Simulation summary

With r²SCAN+rVV10, we obtain for La7SiBi2N2 in I4/mmm a CIELAB lightness of 68, an a* of -2, a yellowness (b*) of 0.00 and a colour coordinate C* (CIELAB) of 2.